DFT results

gaseous bis(cyclopentadienyl)dimethylzirconium (ZrCp2Me2), C atom (bonded to H, 2 C and Zr; one of 10 alike), free gas-phase molecule / r²SCAN ΔSCF on r²SCAN+rVV10 geometries (remark: its lab check passed, but lacked some of these elements) / core-level C 1s binding energy (from the vacuum level, calibrated to one measured line) 290.10 eV / core-level C 1s binding-energy shift (relative to C bonded to 4 H in gaseous CH4) -0.74 eV / initial-state part of the C 1s shift (relative to C bonded to 4 H in gaseous CH4) 0.90 eV / final-state (screening) part of the C 1s shift (relative to C bonded to 4 H in gaseous CH4) -1.64 eV
α-cristobalite SiO2(101) surface with 4.9 single silanol groups per nm², C atom (in C3H9AlNO; bonded to H, O and 2 C) of the adsorbed product of the step O-AlMe(OiPr)* + NH3 → O-Al(NH2)(OiPr)* + CH4 (earlier: AlMe2(OiPr) monomer binds at O-H and loses Me as CH4), adsorbate coverage of 0.61 per nm² / HSE06 ΔSCF on r²SCAN+rVV10 geometries (remark: its lab check passed, but had no case like this; the product may have lower forms) / core-level C 1s binding energy (from the vacuum level of the adsorbate-free surface, calibrated to one measured line) 292.01 eV
O(2×2)/Ru(0001) surface with hcp-site O at 1/4 ML coverage, C atom (bonded to 3 H and N; C-N 1.42 Å; one of 2 alike) of intact adsorbed HfCp(NMe2)3, adsorbate coverage of 0.99 per nm² / RPBE ΔSCF on r²SCAN+rVV10 geometries (remark: its lab check passed, but had no case like this) / core-level C 1s binding energy (from the Fermi level, calibrated to one measured line) 285.00 eV
Mo(110) surface with a 1/2 ML (2×1) oxygen overlayer in threefold sites, C atom (in C8H24N4Ta; bonded to 3 H and N; one of 8 alike) of reacted Ta(NMe2)5 (split into C8H24N4Ta (on Mo and O) and C2H6N (on Mo)), adsorbate coverage of 0.89 per nm² / PBEsol ΔSCF on r²SCAN+rVV10 geometries (remark: its lab check passed, but had no case like this; other products may be lower) / core-level C 1s binding energy (from the Fermi level, calibrated to one measured line) 285.39 eV